DFT results

At the r2SCAN+rVV10 level, H2S adsorbed on graphite(0001) (coverage 0.77 per nm², intact) shows a deformation energy of the surface of 0.00 eV, a deformation energy of the adsorbate of 0.00 eV, an interaction energy of the deformed adsorbate and surface of -0.19 eV, a nonlocal dispersion term of the adsorption energy of -0.12 eV, a zero-point energy change on adsorption of 0.03 eV and a highest harmonic wavenumber of the adsorbate of 2701 cm-1.